rSCAN predicts that boron incorporated on the carbon sublattice (B<sub>C</sub>) (site 6 of 6) in monoclinic GeSiC<sub>3</sub> in Cm, No. 8 (on 1 of 18 sublattice sites) (remark: doubtful: it includes the strain energy of another functional's geometry) has a substitutional energy of -2.49 eV.

DFT-PBEsol gives lead incorporated on the vanadium sublattice (Pb<sub>V</sub>) in monoclinic K<sub>2</sub>H<sub>2</sub>VOF<sub>5</sub> in C2/c, No. 15 (on 1 of 4 sublattice sites) a substitutional energy of 2.15 eV.